Calculated properties

crystal, symmetry, system, method, remark, result
AlB₂P₂Sb(112̄0) surface, "P3m1, #156", d_slab = 7.2 Å, rSCAN, doubtful: it includes the strain energy of another functional's geometry, surface energy per unit area 0.9 J m⁻²
PbSnO₂ (lead tin oxide), "P4mm, #99", "two-dimensional structure, 1 monolayer", DFT (LDA), -, cleaving energy 0.6 J m⁻²